Relaxed structures from a DFT study of these cases:
- C on O's site with added F near the interface of amorphous Al2O3 on amorphous InGaZnO4
- C on O's site near the interface of amorphous Al2O3 on amorphous InGaZnO4

They can include metastable forms and reference structures, such as a clean host or a free molecule. Learned potentials proposed many of the starting structures, and made any amorphous part.

A periodic cell (Al52CFGa20In20O157Zn20, charge +3), relaxed in r2SCAN:
271
Lattice="11 0 0 0 11 0 0 0 25.6374" pbc="T T T"
O 7.541 9.464 0.241
Ga 8.334 3.69 0.27
O 0.272 9.896 0.256
In 2.612 3.898 0.56
O 5.649 7.167 0.628
Zn 6.925 0.241 0.714
Zn 3.58 0.465 0.712
Ga 5.731 5.284 1.023
In 9.391 9.057 1.006
O 9.03 5.233 1.097
In 3.566 7.469 1.144
O 5.859 3.228 1.174
In 10.985 6.095 1.163
O 1.396 7.69 1.182
O 3.892 5.303 1.502
O 9.146 2.587 1.564
Zn 0.032 2.902 1.682
O 0.459 0.955 1.774
O 3.211 2.118 1.784
O 3.286 9.844 1.765
Zn 1.418 9.615 1.856
O 1.027 4.46 2.235
O 5.724 0.296 2.369
O 8.719 10.56 2.442
Ga 5.528 2.124 2.544
O 9.636 7.487 2.475
O 6.439 5.617 2.791
Zn 8.447 5.816 2.877
Ga 10.289 0.308 3.003
O 4.273 7.687 3.139
Zn 8.648 2.921 3.35
O 0.288 9.695 3.474
Ga 2.76 1.991 3.563
In 4.236 9.879 3.621
Zn 4.829 4.811 3.742
O 7.002 2.156 3.766
O 1.03 6.69 3.818
Ga 10.649 7.903 3.947
O 4.469 2.798 3.962
In 7.284 0.01 4.054
Ga 1.469 4.855 4.053
In 6.115 7.343 4.195
O 9.391 4.45 4.268
Zn 2.858 7.141 4.331
O 9.889 1.412 4.404
O 1.497 2.959 4.407
O 6.054 9.391 4.439
O 2.893 0.404 4.534
O 3.213 5.24 4.746
O 8.068 6.976 4.881
Zn 1.414 9.912 5.03
Zn 10.739 3.196 5.207
O 6.333 4.415 5.243
O 2.979 8.831 5.249
Ga 5.741 2.651 5.405
O 6.078 0.898 5.731
O 10.624 8.215 5.746
O 8.421 10.206 5.722
In 8.275 5.103 5.905
O 0.838 4.882 5.99
O 5.315 6.976 6.102
In 9.778 0.604 6.423
Zn 2.851 0.616 6.551
In 8.634 8.267 6.577
Zn 0.285 6.576 6.744
O 0.796 10.764 6.677
O 9.926 2.666 6.868
O 4.618 3.239 6.887
In 2.647 4.285 6.894
Zn 5.526 5.2 6.951
In 3.87 8.077 7.045
O 9.379 6.336 7.345
In 6.461 10.758 7.355
O 4.176 10.328 7.471
O 2.372 2.197 7.606
O 1.698 7.743 7.617
O 7.3 4.539 7.74
O 7.067 8.847 7.922
Ga 0.83 9.381 7.918
O 3.868 5.644 7.999
O 8.387 0.671 8.072
Ga 4.169 2.256 8.469
In 0.152 2.946 8.521
O 5.916 1.491 8.611
In 7.712 2.663 8.598
O 10.084 9.142 8.566
O 1.348 4.529 8.906
Zn 8.567 5.489 8.965
O 4.171 8.202 9.19
O 0.006 1.093 9.391
O 1.957 9.76 9.384
Ga 3.954 10.101 9.37
O 9.347 3.707 9.524
Zn 2.221 7.664 9.596
In 6.329 8.067 9.717
O 3.61 0.918 9.795
Ga 4.348 5.267 9.752
In 9.394 10.898 9.809
O 4.022 3.445 9.96
Zn 1.64 0.535 10.123
O 8.36 7.083 10.105
Ga 9.955 7.991 10.088
O 5.949 6.035 10.155
O 0.489 7.084 10.335
O 5.685 10.079 10.323
Zn 6.315 1.001 10.52
F 6.815 3.217 10.504
In 1.047 5.187 10.848
O 8.184 1.124 10.875
O 3.101 6.205 10.896
Ga 3.67 2.196 11.347
O 9.856 9.424 11.271
In 9.052 2.908 11.546
O 1.987 1.593 11.69
Zn 7.368 6.237 11.734
O 10.985 3.843 11.926
Ga 4.069 7.488 11.937
O 3.379 9.288 11.894
O 5.873 7.819 12.121
O 5.133 1.264 12.16
Zn 5.083 10.239 12.3
O 8.3 4.714 12.368
O 3.778 3.746 12.681
O 10.117 1.496 12.941
Ga 9.785 8.918 13.048
C 5.026 3.926 13.096
O 8.314 7.77 13.137
Ga 0.948 1.318 13.158
O 5.434 5.083 13.23
O 0.544 8.205 13.411
Ga 2.21 9.131 13.363
Ga 5.897 2.215 13.615
O 1.076 5.486 13.643
O 3.265 7.271 13.554
Al 0.162 3.991 13.695
Zn 3.039 5.337 13.664
Ga 6.699 8.323 13.792
O 7.676 2.539 13.901
O 6.2 10.127 13.938
O 1.489 10.773 13.943
Al 8.148 4.285 14.036
O 1.234 2.746 14.255
O 9.531 9.987 14.509
Al 0.66 6.898 14.637
O 9.737 4.069 14.747
In 9.234 1.118 14.81
O 7.469 5.594 14.998
O 3.084 9.234 15.067
O 5.288 1.507 15.24
O 5.724 7.612 15.257
O 4.06 5.745 15.475
O 10.169 7.196 15.505
Al 3.629 7.554 15.451
Al 6.122 10.939 15.55
Al 1.958 10.45 15.729
Al 5.812 5.751 15.791
O 1.938 6.804 15.809
O 3.09 3.476 15.891
Al 9.854 8.974 15.945
O 7.756 0.325 16.132
Al 1.425 2.581 16.087
Al 8.611 6.513 16.099
O 2.268 1.052 16.283
O 10.576 1.96 16.255
Al 2.463 5.101 16.305
O 8.203 8.297 16.309
Al 4.59 2.753 16.415
O 0.45 9.664 16.388
O 0.759 4.305 16.474
O 5.819 4.075 16.57
Al 9.958 3.639 16.671
O 5.51 9.79 16.737
Al 6.535 8.274 16.933
O 8.123 2.764 17.148
O 8.943 5.117 17.144
O 6.708 6.413 17.307
O 3.962 7.721 17.34
Al 7.321 4.263 17.551
O 2.715 10.177 17.638
Al 7.906 1.127 17.741
O 4.334 1.923 17.916
Al 4.211 9.374 17.881
O 2.628 5.26 18.027
O 1.536 2.541 18.132
Al 0.948 9.575 18.122
Al 2.634 1.063 18.17
O 10.283 3.47 18.533
Al 2.78 6.937 18.454
O 6.508 0.517 18.64
Al 1.143 4.324 18.591
O 1.388 7.959 18.61
O 10.2 9.077 18.625
O 9.357 0.788 18.701
O 6.751 8.514 18.696
Al 10.909 1.8 18.798
O 0.884 0.196 18.883
O 0.091 5.743 18.87
Al 7.2 6.777 19.129
Al 9.45 5.023 19.244
O 7.45 4.711 19.266
O 8.93 6.811 19.329
Al 10.691 7.422 19.311
Al 5.144 1.498 19.482
O 4.569 9.356 19.651
Al 9.495 10.304 19.682
Al 6.402 9.966 19.819
O 3.378 0.869 19.878
O 3.478 6.786 20.05
O 5.962 6.381 20.337
O 1.842 4.266 20.362
O 0.448 1.894 20.541
O 6.002 2.795 20.456
O 8.008 10.191 20.531
Al 0.985 0.172 20.783
Al 6.159 4.612 20.778
Al 4.875 7.759 20.812
O 5.598 0.349 20.897
O 2.082 9.749 20.873
O 9.783 4.689 20.962
O 0.124 7.445 21.033
Al 3.773 10.464 20.981
Al 2.951 5.463 21.089
O 10.443 10.372 21.128
Al 1.32 3.017 21.506
O 6.24 8.773 21.471
O 4.385 4.557 21.642
Al 6.608 1.664 21.829
Al 0.083 5.758 21.847
Al 1.687 8.157 21.8
O 3.639 8.293 22.059
O 1.855 6.281 22.209
Al 7.622 9.619 22.16
O 8.274 2.332 22.26
O 7.202 4.845 22.288
Al 8.887 4.176 22.407
O 2.7 2.452 22.533
O 1.025 0.43 22.596
O 0.466 3.986 22.671
O 3.894 10.953 22.78
Al 4.149 3.372 22.94
Al 10.625 10.217 22.914
O 7.023 0.107 23.042
O 9.077 9.063 23.028
O 5.615 2.395 23.147
O 9.791 5.908 23.115
Al 2.493 0.85 23.349
O 0.786 8.831 23.305
O 5.045 6.441 23.589
Al 6.598 5.752 23.69
Al 4.148 7.904 23.677
Al 9.292 7.436 23.774
Al 5.372 10.831 23.759
Al 8.699 1.672 23.867
O 10.014 0.516 24.225
O 9.353 3.499 24.216
O 7.593 7.149 24.221
O 5.361 9.127 24.264
Al 0.138 3.917 24.361
O 4.071 3.483 24.722
O 2.85 8.033 24.839
O 2.18 0.518 25.017
Al 5.729 2.636 25.026
Al 1.058 8.368 25.033
O 6.72 4.596 25.082
O 7.51 1.945 25.19
O 1.053 5.124 25.25
O 10.288 7.628 25.243
Al 6.544 8.206 25.197
O 5.208 0.803 25.258
O 0.647 2.572 25.394
Al 0.464 0.735 25.519

A periodic cell (Al52CFGa20In20O157Zn20, charge +3), relaxed in r2SCAN:
271
Lattice="11 0 0 0 11 0 0 0 25.6374" pbc="T T T"
O 7.528 9.435 0.245
Ga 8.299 3.732 0.259
O 0.244 9.879 0.253
In 2.581 3.882 0.522
Zn 6.955 0.231 0.72
Zn 3.546 0.445 0.684
O 5.636 7.154 0.659
In 9.371 9.029 1.031
Ga 5.678 5.266 1.054
O 8.975 5.273 1.128
In 3.534 7.455 1.141
O 5.804 3.212 1.154
In 10.947 6.096 1.2
O 1.365 7.678 1.166
O 3.825 5.309 1.445
O 9.091 2.611 1.535
Zn 10.978 2.877 1.639
O 3.151 2.111 1.748
O 3.238 9.83 1.739
O 0.416 0.946 1.756
Zn 1.37 9.581 1.866
O 0.941 4.416 2.262
O 5.699 0.247 2.38
O 8.671 10.613 2.381
Ga 5.486 2.086 2.502
O 9.618 7.512 2.563
O 6.364 5.583 2.844
Zn 8.376 5.869 2.907
Ga 10.251 0.301 2.995
O 4.232 7.698 3.154
Zn 8.58 2.92 3.315
Ga 2.729 2.018 3.529
O 0.261 9.713 3.501
In 4.183 9.892 3.585
O 6.936 2.138 3.728
O 1.044 6.716 3.741
O 4.459 2.747 3.928
Zn 4.843 4.754 3.852
Ga 1.361 4.888 4.032
Ga 10.678 7.92 4.038
In 7.281 10.959 4.06
O 9.281 4.446 4.267
In 5.993 7.367 4.278
O 9.895 1.479 4.357
Zn 2.838 7.13 4.39
O 2.881 0.446 4.509
O 1.542 2.97 4.52
O 5.937 9.447 4.582
O 3.143 5.189 4.719
O 7.909 6.931 4.923
Zn 1.425 10.111 5.011
Zn 10.657 3.209 5.196
O 2.884 8.88 5.196
Ga 5.762 2.534 5.393
O 6.114 4.368 5.414
O 8.664 10.042 5.412
O 6.71 1.048 5.928
O 0.717 4.865 5.937
In 8.185 5.058 5.916
O 10.651 8.056 5.854
O 4.997 6.939 6.12
In 9.682 0.573 6.324
In 2.612 4.01 6.532
In 8.634 8.25 6.539
Zn 2.912 0.907 6.57
O 4.247 2.416 6.604
O 0.679 10.811 6.653
O 9.715 2.664 6.87
In 3.805 8.344 7.003
Zn 0.264 6.421 7.075
Zn 5.574 5.398 7.17
O 9.235 6.336 7.4
O 4.187 10.485 7.39
In 6.394 10.826 7.522
O 1.88 2.324 7.657
O 7.294 4.368 7.688
O 1.714 7.803 7.711
O 7.039 8.868 7.813
Ga 0.786 9.409 7.849
O 8.477 0.488 8.087
O 4.003 4.555 8.083
In 8.012 2.561 8.414
In 0.075 3.205 8.395
Ga 4.408 2.628 8.52
O 10.099 9.23 8.649
O 6.076 1.752 8.654
O 0.972 5.017 8.718
Zn 8.26 5.565 8.963
O 5.939 6.169 9.106
O 4.113 8.367 9.134
O 1.914 10.058 9.266
Ga 3.879 10.286 9.284
O 9.271 3.894 9.53
O 3.646 1.164 9.625
Zn 2.216 7.936 9.715
In 6.305 8.149 9.655
Zn 1.642 0.962 9.784
O 10.839 1.572 9.762
In 9.468 0.028 9.899
Ga 4.499 5.273 9.867
O 5.697 10.234 10.037
Ga 9.929 8.11 10.133
O 8.34 7.148 10.214
O 4.506 3.457 10.294
Zn 6.301 1.043 10.49
O 8.125 1.489 10.633
O 0.506 7.357 10.553
In 1.043 5.388 10.733
O 3.067 6.266 10.698
Ga 3.745 2.192 11.405
In 9.416 2.919 11.447
O 9.735 9.534 11.352
O 2.055 1.628 11.629
F 5.334 5.839 11.607
O 3.337 9.198 11.794
Ga 4.175 7.4 11.914
O 0.128 4.043 11.963
Zn 8.064 6.352 11.993
O 5.88 8.249 12.018
O 5.164 1.127 12.141
Zn 5.091 10.13 12.214
O 8.254 4.534 12.329
O 10.18 1.435 12.861
O 3.862 3.722 12.87
Ga 1.024 1.306 13.096
Ga 9.886 9.005 13.128
O 8.391 7.82 13.207
Ga 2.262 9.092 13.319
C 5.059 3.677 13.379
O 3.358 7.22 13.526
O 0.579 8.202 13.469
Ga 5.951 1.955 13.67
Zn 3.091 5.314 13.723
Al 0.24 4.041 13.762
O 5.59 4.701 13.843
O 1.146 5.514 13.847
Ga 6.724 8.4 13.781
O 1.554 10.759 13.886
O 7.698 2.406 13.966
Al 8.123 4.162 14.038
O 6.283 10.195 13.971
O 1.249 2.711 14.241
O 9.566 10.001 14.603
O 9.747 3.981 14.714
In 9.293 1.122 14.813
Al 0.692 6.953 14.769
O 7.598 5.589 14.96
O 3.139 9.216 15.021
O 5.752 7.561 15.175
O 5.3 1.411 15.329
O 4.053 5.754 15.545
Al 3.68 7.547 15.471
Al 5.846 5.635 15.607
O 10.198 7.231 15.62
Al 6.201 10.897 15.63
Al 2.014 10.443 15.679
O 3.111 3.466 15.895
O 1.986 6.869 15.914
Al 1.455 2.565 16.085
Al 8.621 6.517 16.133
Al 9.854 9.002 16.101
O 7.828 0.308 16.183
O 2.304 1.037 16.266
O 10.61 1.94 16.275
Al 2.479 5.1 16.318
O 8.174 8.299 16.302
Al 4.61 2.728 16.424
O 0.524 9.663 16.354
O 5.852 4.031 16.541
O 0.773 4.29 16.456
Al 9.97 3.617 16.677
O 5.538 9.726 16.737
Al 6.51 8.185 16.922
O 8.149 2.776 17.166
O 8.983 5.104 17.154
O 6.749 6.348 17.25
O 4.021 7.711 17.359
Al 7.326 4.289 17.531
O 2.766 10.17 17.63
Al 7.926 1.139 17.761
O 4.343 1.927 17.936
Al 4.25 9.36 17.898
O 2.633 5.238 18.043
O 1.557 2.521 18.122
Al 1.008 9.574 18.078
Al 2.664 1.051 18.163
Al 2.791 6.928 18.431
O 10.316 3.456 18.537
O 10.183 9.07 18.48
O 6.514 0.499 18.631
Al 1.153 4.303 18.596
O 1.402 7.965 18.612
O 9.374 0.782 18.713
O 6.728 8.456 18.69
Al 10.93 1.78 18.782
O 0.903 0.171 18.866
O 0.108 5.735 18.856
Al 7.204 6.736 19.123
Al 9.463 5.016 19.216
O 7.454 4.715 19.258
O 8.941 6.811 19.294
Al 10.704 7.413 19.269
Al 5.158 1.484 19.486
Al 9.505 10.266 19.635
O 4.58 9.345 19.664
Al 6.411 9.932 19.809
O 3.391 0.854 19.88
O 3.473 6.776 20.04
O 5.959 6.36 20.338
O 1.831 4.244 20.364
O 0.454 1.864 20.528
O 6.013 2.782 20.457
O 8.025 10.139 20.503
Al 0.992 0.144 20.764
Al 6.153 4.596 20.779
Al 4.873 7.74 20.809
O 5.617 0.332 20.893
O 9.77 4.693 20.944
O 2.1 9.734 20.871
O 0.12 7.446 20.998
Al 3.785 10.454 20.98
Al 2.941 5.45 21.074
O 10.46 10.309 21.081
Al 1.299 2.999 21.504
O 6.239 8.754 21.471
O 4.374 4.54 21.633
Al 6.61 1.648 21.831
Al 0.065 5.762 21.822
Al 1.685 8.142 21.785
O 3.636 8.262 22.059
Al 7.621 9.603 22.146
O 1.836 6.264 22.191
O 8.274 2.322 22.26
O 7.192 4.83 22.293
Al 8.883 4.173 22.396
O 2.68 2.429 22.521
O 1.007 0.4 22.576
O 0.432 3.965 22.663
O 3.893 10.939 22.777
Al 4.134 3.346 22.922
Al 10.614 10.19 22.885
O 7.019 0.086 23.036
O 9.072 9.049 23.016
O 5.604 2.375 23.139
O 9.783 5.909 23.1
Al 2.475 0.824 23.331
O 0.769 8.804 23.295
O 5.026 6.419 23.61
Al 6.581 5.736 23.695
Al 4.132 7.885 23.68
Al 9.273 7.426 23.776
Al 5.37 10.809 23.763
Al 8.686 1.668 23.873
O 10.001 0.506 24.207
O 9.325 3.509 24.222
O 7.574 7.134 24.218
O 5.346 9.106 24.27
Al 0.109 3.913 24.356
O 4.047 3.454 24.7
O 2.828 8.021 24.833
O 2.15 0.495 24.996
Al 5.706 2.611 25.017
Al 1.033 8.351 25.028
O 6.697 4.594 25.097
O 7.486 1.931 25.182
Al 6.525 8.181 25.208
O 5.195 0.779 25.264
O 1.004 5.112 25.273
O 10.258 7.613 25.253
O 0.625 2.556 25.373
Al 0.436 0.713 25.502

A periodic cell (Al52CFGa20In20O157Zn20, charge -1), relaxed in r2SCAN:
271
Lattice="11 0 0 0 11 0 0 0 25.6374" pbc="T T T"
Ga 8.274 3.698 0.292
O 7.589 9.453 0.27
O 0.277 9.901 0.27
In 2.55 3.892 0.488
Zn 6.87 0.215 0.584
Zn 3.603 0.462 0.663
O 5.727 7.16 0.711
O 8.967 5.278 1.046
Ga 5.678 5.244 1.054
In 10.94 6.106 1.086
In 3.548 7.457 1.108
O 1.373 7.684 1.129
In 9.422 9.046 1.123
O 5.856 3.152 1.181
O 3.83 5.335 1.315
O 3.351 9.72 1.541
O 3.098 2.147 1.593
O 9.011 2.606 1.6
Zn 10.915 2.845 1.689
O 0.376 0.934 1.765
Zn 1.492 9.61 1.854
O 5.649 0.203 2.156
O 0.872 4.447 2.152
Ga 5.758 1.981 2.546
O 9.765 7.43 2.531
O 8.85 10.373 2.711
O 6.418 5.428 2.826
Zn 8.543 5.69 2.922
O 4.345 7.682 3.083
Ga 10.429 0.208 3.163
Ga 2.836 1.917 3.374
In 4.373 9.844 3.399
Zn 8.722 2.725 3.498
O 0.523 9.668 3.554
O 1.303 6.702 3.749
O 7.064 1.829 3.873
O 4.584 2.568 3.882
Ga 1.368 4.827 3.908
Ga 10.909 7.876 3.937
Zn 5.007 4.579 3.956
In 6.208 7.277 3.985
O 2.954 0.252 4.079
O 9.22 4.403 4.244
O 1.617 2.901 4.261
O 9.966 1.428 4.41
Zn 3.104 7.034 4.544
In 7.632 10.856 4.522
O 3.224 5.048 4.557
O 6.1 9.35 4.563
O 8.019 6.884 4.903
Zn 1.761 10.072 5.102
O 3.232 8.823 5.257
Ga 5.697 2.211 5.485
Zn 10.944 2.691 5.532
O 6.212 4.019 5.491
O 0.691 4.692 5.737
O 10.739 7.97 5.723
O 5.177 6.689 5.772
In 8.208 4.974 5.936
O 8.972 10.13 5.919
O 6.562 0.761 6.174
In 2.62 3.797 6.21
O 4.101 2.26 6.572
In 8.779 8.165 6.596
In 4.87 8.592 6.563
Zn 0.264 6.308 6.656
O 1.104 10.464 6.87
O 1.322 2.309 6.988
Zn 5.521 5.212 6.99
O 9.587 2.414 7.117
Zn 2.695 0.785 7.265
O 9.379 6.196 7.285
In 10 0.192 7.382
O 6.857 8.678 7.599
O 4.245 10.393 7.614
O 1.708 7.132 7.65
O 3.844 4.633 7.807
O 7.238 4.629 7.858
Ga 1.075 8.83 7.879
In 6.373 10.848 8.082
Ga 4.331 2.824 8.425
O 10.264 8.963 8.379
In 7.972 2.635 8.503
In 0.161 3.033 8.623
O 4.348 7.759 8.581
O 8.312 0.311 8.72
O 5.971 1.926 8.675
Zn 2.974 6.226 8.847
Zn 8.63 5.609 9.004
O 3.003 1.635 9.096
O 10.841 0.975 9.255
Ga 3.86 9.476 9.261
O 2.045 9.566 9.331
O 9.43 3.917 9.53
In 6.3 7.782 9.549
O 1.571 4.202 9.589
Zn 1.586 0.295 9.907
O 8.367 7.285 9.998
O 5.564 9.825 9.976
Ga 10.032 8.15 10.061
O 4.457 3.409 10.258
O 0.299 6.975 10.455
Ga 2.572 2.945 10.627
O 6.152 5.942 10.577
In 9.325 0.459 10.696
Zn 5.879 2.027 10.665
O 7.875 2.029 10.663
O 3.41 6.317 10.847
O 1.567 1.536 11.295
O 9.829 9.549 11.306
Ga 4.742 4.911 11.378
In 1.179 5.515 11.517
In 9.088 3.327 11.65
Zn 7.617 6.569 11.829
O 3.358 9.43 11.805
Ga 3.989 7.632 12.008
O 10.919 3.925 12.15
O 2.622 4.119 12.064
O 5.599 1.001 12.162
O 5.768 8.12 12.242
Zn 5.219 10.189 12.156
O 8.366 5 12.54
O 10.032 1.313 12.627
Ga 1.132 1.404 13.04
C 5.212 4.077 13.122
Ga 9.817 9.031 13.101
O 8.305 7.931 13.152
Ga 2.234 9.222 13.341
F 3.148 1.657 13.37
O 0.512 8.317 13.448
Ga 5.827 2.213 13.506
O 3.112 7.454 13.568
O 7.674 2.592 13.847
Zn 3.335 3.598 13.766
O 0.837 5.64 13.785
Al 0.006 4.137 13.896
O 6.062 4.851 13.92
Ga 6.693 8.447 13.887
O 1.334 10.799 13.894
Al 7.897 4.418 14.128
O 6.297 10.207 14.075
O 0.962 2.726 14.309
O 9.482 10.119 14.538
In 9.199 1.271 14.693
Al 0.639 7.069 14.725
O 9.54 4.02 14.875
O 3.058 9.365 15.114
O 7.63 5.79 15.239
O 5.356 1.616 15.294
O 5.728 7.654 15.296
Al 3.575 7.614 15.393
Al 5.776 5.735 15.513
O 4.021 5.862 15.506
Al 6.177 0.05 15.61
Al 1.875 10.563 15.633
O 10.176 7.403 15.653
O 3.059 3.513 15.761
O 1.898 6.954 15.916
Al 9.788 9.163 16.01
Al 1.294 2.613 16.117
O 7.808 0.489 16.182
Al 2.459 5.213 16.168
O 2.206 1.123 16.277
Al 8.662 6.697 16.306
O 10.484 1.999 16.366
Al 4.628 2.858 16.386
O 0.725 4.361 16.429
O 8.162 8.464 16.421
O 0.418 9.818 16.406
O 5.769 4.216 16.624
Al 9.825 3.695 16.718
O 5.528 9.888 16.793
Al 6.462 8.292 16.972
O 8.064 2.988 17.241
O 9.02 5.269 17.316
O 3.974 7.827 17.342
O 6.776 6.494 17.454
Al 7.257 4.557 17.566
Al 7.901 1.313 17.749
O 2.704 10.301 17.712
O 4.293 2.053 17.896
O 2.603 5.304 17.936
Al 4.185 9.472 17.857
Al 2.631 1.153 18.134
O 1.519 2.611 18.108
Al 0.957 9.675 18.108
Al 2.75 6.997 18.351
Al 1.126 4.407 18.529
O 6.497 0.663 18.643
O 10.307 3.562 18.561
O 1.385 8.059 18.617
O 10.189 9.173 18.621
O 9.312 0.916 18.755
Al 10.888 1.878 18.778
O 6.707 8.607 18.755
O 0.831 0.269 18.905
O 0.12 5.842 18.924
Al 9.451 5.127 19.232
Al 7.211 6.901 19.209
O 7.441 4.83 19.341
Al 10.704 7.528 19.325
Al 5.125 1.628 19.45
O 8.946 6.935 19.411
O 4.538 9.467 19.653
Al 9.475 10.401 19.666
Al 6.375 10.089 19.789
O 3.36 1.001 19.864
O 3.468 6.845 19.968
O 1.864 4.306 20.316
O 5.984 2.894 20.447
O 5.96 6.492 20.415
O 0.428 1.961 20.537
O 7.984 10.26 20.514
Al 0.946 0.24 20.78
Al 6.169 4.708 20.776
Al 4.836 7.862 20.76
O 5.574 0.457 20.879
O 2.081 9.834 20.888
Al 3.751 10.594 20.927
O 9.77 4.764 20.956
Al 2.946 5.532 21.021
O 0.116 7.546 21.052
O 10.408 10.432 21.131
Al 1.325 3.084 21.47
O 6.173 8.886 21.5
O 4.37 4.638 21.627
Al 6.594 1.744 21.795
Al 0.063 5.828 21.822
Al 1.688 8.216 21.799
O 3.612 8.264 22.055
Al 7.608 9.668 22.131
O 8.272 2.368 22.225
O 1.834 6.309 22.158
O 7.198 4.886 22.308
Al 8.884 4.221 22.393
O 2.696 2.492 22.501
O 0.995 0.487 22.59
O 0.435 4.007 22.646
O 3.869 10.977 22.742
Al 4.142 3.429 22.905
Al 10.604 10.256 22.909
O 7.013 0.146 23.019
O 9.048 9.088 23.002
O 5.621 2.477 23.107
O 9.789 5.96 23.109
Al 2.474 0.891 23.332
O 0.773 8.884 23.305
Al 6.582 5.755 23.726
O 5.027 6.433 23.677
Al 4.143 7.899 23.667
Al 5.358 10.808 23.688
Al 8.678 1.695 23.837
Al 9.266 7.476 23.772
O 9.98 0.524 24.21
O 9.307 3.528 24.197
O 7.579 7.156 24.223
Al 0.092 3.907 24.332
O 5.366 9.123 24.279
O 4.049 3.485 24.68
O 2.824 8.024 24.787
O 2.152 0.535 24.988
Al 5.699 2.642 24.997
Al 1.046 8.397 25.029
O 5.181 0.816 25.143
O 7.485 1.937 25.149
O 6.67 4.574 25.097
O 1.016 5.124 25.184
O 10.255 7.672 25.236
Al 6.555 8.203 25.235
O 0.564 2.564 25.377
Al 0.444 0.73 25.531
